optB88-vdW//r²SCAN+rVV10 gives the reaction [C5H13O2Si]* + Ru(tmm)(CO)3 → [C5H13O2Si]Ru(tmm)(CO)2* + CO (Ru(tmm)(CO)3 = tricarbonyl(trimethylenemethane)ruthenium) at a full inhibitor layer of trimethoxy(propyl)silane (bound by Si(nPr)(OMe)3 + H* → SiC5H13O2* + CH4O; 1.6 per nm²) on amorphous Ta2O5 with 4.7 OH per nm² (1.27 nm² cell) (remark: not checked against measurements; one patch of a glass that a learned potential made; the slab has a lower form) a reaction energy to the adsorbed products, relative to the separated reactants of 0.72 eV and a reaction energy from the separated reactants to the separated products of 0.95 eV.
rev-vdW-DF2//r²SCAN+rVV10 gives the reaction RuO4 → RuO3* + O* at a full inhibitor layer of thiophene (bound by thiophene → C4H4S*; 2.5 per nm²), less one molecule per cell, on bare Ru(0001) (1.57 nm² cell) (remark: not checked against measurements; other bonds change too) a reaction energy to the adsorbed products, relative to the separated reactants of -3.99 eV.
HSE06-D3(BJ)//r²SCAN+rVV10 gives the etch step H(g) → H (on the site's own Si), with the surface's Si-Si (the named bond) parted (the first reaction of H• near the Si-Si back bond of (*Si)2SiCl2; once the site has reacted with 1 Cl2) on Si(111) capped by a monolayer of Cl, one on each topmost Si (surface unit cell of 1.15 nm²) (remark: not checked against measurements; an adsorbed atom starts beneath the surface; includes the strain of a crowded layer; its electronic state is in doubt; the path was followed in a higher electronic state) a ΔE_rxn (separated reactants → product) of -2.18 eV.
optB88-vdW//rev-vdW-DF2 gives the reaction SiHBr* → SiH* + Br* on Si-terminated ZrSi2(021) (axes c < a < b) (remark: not checked against measurements) a reaction energy E_rxn, non-interacting separate adsorbates of -0.81 eV.
RPBE//rev-vdW-DF2 predicts that the CH₃CHC(C)O* + O* → CH₂CHC(C)O* + OH* step on the (321) surface of Mo (remark: not checked against measurements) has a reaction energy E_rxn, non-interacting separate adsorbates of -0.10 eV.
r²SCAN+rVV10//rev-vdW-DF2 predicts that CH₃NH₂* dissociation to CH₂NH₂* + H* on the CoAl(110) surface exposing both Al and Co (remark: not checked against measurements; the slab's lower magnetic state isn't used) has a reaction energy E_rxn, non-interacting separate adsorbates of -0.27 eV.
optB88-vdW//rev-vdW-DF2 predicts that the reaction TiHI₃* + H* → TiI₃* + H₂* on Al-terminated γ-TiAl(110) (remark: this method puts whole depositions too far uphill) has a reaction energy E_rxn, non-interacting separate adsorbates of 0.99 eV.
optB88-vdW//rev-vdW-DF2 gives the reaction Ir(CH2CHCHCH2)(Cp)* → Ir(cyclo[CCHCHCHCH])(CH2CHCHCH2)* + H* on Ir(111) (remark: this method puts whole depositions too far uphill) a reaction energy E_rxn, non-interacting separate adsorbates of -2.90 eV.
RPBE//rev-vdW-DF2 predicts that AlBrI₃* dissociation to AlBrI₂* + I* on the Al₃Sc(111) surface exposing both Al and Sc (remark: this method puts whole depositions too far uphill) has a reaction energy E_rxn, non-interacting separate adsorbates of -0.71 eV.
optB88-vdW//rev-vdW-DF2 gives the reaction CNH* → NH* + C* on Si-terminated TiSi(210) (axes b < c < a) (remark: not checked against measurements; the surface itself rearranges) a reaction energy E_rxn, non-interacting separate adsorbates of -0.61 eV.
r²SCAN+rVV10//rev-vdW-DF2 gives the cleavage of adsorbed CH₃CHC into adsorbed CH₂CHC and one H adatom on the Si-terminated (021) face of TiSi₂ in the C49 structure (lattice constants ordered a < c < b) (remark: not checked against measurements) a reaction energy E_rxn, non-interacting separate adsorbates of -0.20 eV.
rev-vdW-DF2 gives the dissociation of adsorbed SiHF₃ into adsorbed SiF₃ and H on W(110) (remark: not checked against measurements) a reaction energy E_rxn, non-interacting separate adsorbates of -1.64 eV.
RPBE//rev-vdW-DF2 predicts that AlCl₂F* dissociation to AlCl₂* + F* on the RhAl(110) surface exposing both Al and Rh (remark: this method puts whole depositions too far uphill) has a reaction energy E_rxn, non-interacting separate adsorbates of 0.48 eV.
HSE06-D3(BJ)//r²SCAN+rVV10 gives the ligand transfer F* + AlCl(CH3)2 → Cl* + AlF(CH3)2, which hands Cl to a top Si atom (originally bonded to 3 O and 1 F) on α-cristobalite SiO2(101) with 4.9 F per nm² (1.63 nm² cell) (remark: not checked against measurements; the by-product is still bonded) a reaction energy with products still adsorbed, relative to the separated reactants of 0.01 eV and a desorption energy of the gaseous reaction product of 0.26 eV.
rev-vdW-DF2 predicts that the reaction Ru(CH3C(CH2)C(CH2)CH2)(CO)3* → Ru(CO)3* + CH3C(CH2)C(CH2)CH2* on Al-terminated RuAl(100) (remark: this method puts whole depositions too far uphill) has a reaction energy E_rxn, non-interacting separate adsorbates of -1.37 eV.
rev-vdW-DF2 gives the reaction cyclo[CH(CH3)CH2CH2CH2CH2]* → cyclo[C(CH3)CH2CH2CH2CH2]* + H* on Si-terminated PtSi(011) (axes b < a < c) (remark: not checked against measurements) a reaction energy E_rxn, non-interacting separate adsorbates of -0.98 eV.
optB88-vdW//rev-vdW-DF2 predicts that CHCHCCCH* decomposition to CHCCCH* + CH* on an Si-terminated IrSi(011) slab with axes labelled so that b < a < c (remark: not checked against measurements) has a reaction energy E_rxn, non-interacting separate adsorbates of 1.53 eV.
r²SCAN+rVV10//rev-vdW-DF2 gives the step from cyclo[CH₂CH₂CHCHCH₂CHCHCH]* and O* (initial state) to cyclo[CCH₂CH₂CHCHCH₂CHCH]* and OH* (final state) on the Rh(211) facet (remark: not checked against measurements; the slab's lower magnetic state isn't used) a reaction energy E_rxn, non-interacting separate adsorbates of -0.45 eV.
r²SCAN+rVV10//rev-vdW-DF2 predicts that the reaction Al(Me-amd)(C2H5)2* → Al(C2H5)2* + Me-amd* on Al-terminated θ-CuAl2(001) (Me-amd: N,N'-dimethylacetamidinate) (remark: this method puts whole depositions too far uphill) has a reaction energy E_rxn, non-interacting separate adsorbates of 0.23 eV.
PBE0-D3(BJ) on r²SCAN+rVV10 geometries gives the reaction Si-N + H2 → Si-H + H-N of one molecule with one Si-N bond in amorphous SiBCN network in which 8% of the atoms are hydrogen (simulation cell Si₂₈B₂₄N₅₄C₈H₁₀) (for one 1.77 Å bond chosen as representative, with 4 N around the Si under attack and 1 B plus 2 Si around the leaving N, at 110° and 130° to the bond) (remark: the same calculation in r2SCAN+rVV10 missed its lab check on reaction energies; the glass is a bond-switching model; other bonds change too; this glass's gap and easiest reactions may be those of defects; the attacked bond doesn't fully break) a ΔE_rxn (vs. free molecule + empty glass, negative = favourable) of 0.77 eV.
rev-vdW-DF2 gives the reaction TaH(Cp)* → Ta(Cp)* + H* on Si-terminated TaSi2(10-12) (remark: this method puts whole depositions too far uphill) a reaction energy E_rxn, non-interacting separate adsorbates of 0.08 eV.
rev-vdW-DF2//r²SCAN+rVV10 gives the reaction O-H* + MoCl5 → O-MoCl4* + HCl at a full inhibitor layer of acetylacetone (enol) (bound by Hacac + OH* → C5H7O2* + H2O; 3.0 per nm²), less one molecule per cell, on hydroxylated m-ZrO₂(1̄11) with 4.5 bridging OH/nm² (1.33 nm² surface unit cell) (remark: not checked against measurements; the reference layer relaxed to a lower form) a reaction energy to the adsorbed products, relative to the separated reactants of -1.05 eV and a reaction energy from the separated reactants to the separated products of -1.16 eV.
RPBE//rev-vdW-DF2 gives the dissociation of adsorbed CHCHCHCHCCHC into adsorbed CCHCHCHCCHC and H on Ni(111) (remark: not checked against measurements) a reaction energy E_rxn, non-interacting separate adsorbates of -0.09 eV.
HSE06-D3(BJ)//r²SCAN+rVV10 gives the reaction O-H* + Hf(NEtMe)4 → O-Hf(NEtMe)3* + HNEtMe (Hf(NEtMe)4 = tetrakis(ethylmethylamido)hafnium) on β-Si₃N₄(0001) surface with OH and NH densities of 6.0 and 6.0 nm⁻², respectively (1.50 nm² surface unit cell) (remark: not checked against measurements; the slab has a lower form) a reaction energy to the adsorbed products, relative to the separated reactants of -1.82 eV, a reaction energy from the separated reactants to the separated products of -1.80 eV and a reaction energy for desorption of the gaseous product of 0.02 eV.
ωB97M-V//r²SCAN+rVV10 predicts that the reaction PH3 → PH2* + H* (with the H going to the surface's O) on non-crystalline Al₂O₃ with 7.2 surface OH groups per square nanometer (1.11 nm² surface unit cell) (remark: not checked against measurements; one patch of a glass that a learned potential made; other bonds change too; the slab has a lower form) has a reaction energy to the adsorbed products, relative to the separated reactants of 0.06 eV.
rev-vdW-DF2 gives CH₃NH(ads) → CH₃(ads) + NH(ads) on δ-Ni₂Si(100) with Ni termination, axes b < a < c (remark: not checked against measurements) a reaction energy E_rxn, non-interacting separate adsorbates of 0.31 eV.
HSE06-D3(BJ)//r²SCAN+rVV10 predicts that the etch step Br2(g) → 2 Br (each on 1 Ge) (Br2 breaking its Br-Br bond) on bare Ge(100), with buckled dimers (p(2×2)) (1.28 nm² cell) (remark: not checked against measurements) has a ΔE (separated reactants → product) of -3.87 eV.
optB88-vdW//rev-vdW-DF2 predicts that CH₃C(O)CHC(CH₂)O* → CH₃CCHC(CH₂)O* + O* on Si-precovered Co/Si-terminated CoSi(100) (15.4 Si/nm²) (1.17 nm² surface supercell) (remark: not checked against measurements; the surface itself rearranges; an adsorbed state may be short-lived) has a reaction energy E_rxn, non-interacting separate adsorbates of -1.20 eV.
HSE06-D3(BJ)//r²SCAN+rVV10 gives the reaction O-ZnEt* → O-ZnH* + CH2=CH2 (β-hydride elimination; following O-H* + ZnEt2 → O-ZnEt* + C2H6; the grafted Zn is bonded to one O and one OH of the surface) on hexagonal wurtzite ZnO(0001) surface hydroxylated with 5.6 bridge-bonded OH per nm² (surface cell area 1.08 nm²) (remark: not checked against measurements; the polar slab has an unscreened field) an energy of reaction to the separated products of 1.55 eV, a ΔEr at the best site identified, products at infinite separation of 1.35 eV, a ΔEr to the adsorbed product state, prior to desorption of 1.17 eV and an energy cost of desorbing the gaseous product from the surface of 0.38 eV.
r²SCAN+rVV10//rev-vdW-DF2 predicts that SiN(CH₃)₂* + H* → HN(CH₃)₂* + Si* on Mo₅Si₃ (110), Si-terminated surface (remark: not checked against measurements) has a reaction energy E_rxn, non-interacting separate adsorbates of 0.88 eV.
r²SCAN+rVV10//rev-vdW-DF2 predicts that SiI₃CH₃_ads → SiI₂CH₃_ads + I_ads on silicon-terminated tetragonal MoSi₂(112) (remark: not checked against measurements) has a reaction energy E_rxn, non-interacting separate adsorbates of -1.61 eV.
r²SCAN+rVV10//rev-vdW-DF2 gives Ta(NH₂)I₃* → Ta(HI)(NH)I₂* on the N-terminated ε-TaN(101̄1) surface (remark: this method puts whole depositions too far uphill) a reaction energy E_rxn, non-interacting separate adsorbates of 1.70 eV.